Simulation summary

Calculations on RhPS (Pca2₁) with HSE yield a theoretical smallest direct gap of 2.52 eV.